Within r2SCAN meta-GGA, CrUS₃ [Pnma] is found to have a μ_0M of 0.71 T and a spin polarization ratio at the Fermi level of 100 %.